{"formula": "RuIn₃", "sg": "P4₂/mnm, no. 136", "case": "free holes", "xc": "r2SCAN + SOC", "remark": "The undoped crystal's own electrons and holes change the coefficient by 10 μV/K or more up to 10¹⁹ per cm³ at 600 K and up to 10²⁰ at 900 K, and the second set's often at heavier doping and lower temperature too. Those values hang on the gap, and on giving electrons and holes the same relaxation time. HSE06 gives these bands a gap of 0.56 eV", "Seebeck coefficient at 300 K (doping 1e+18 per cm³) [μV/K]": 502, "Seebeck coefficient at 300 K (doping 1e+19 per cm³) [μV/K]": 307, "Seebeck coefficient at 300 K (doping 1e+20 per cm³) [μV/K]": 135, "Seebeck coefficient at 300 K (doping 1e+21 per cm³) [μV/K]": 54}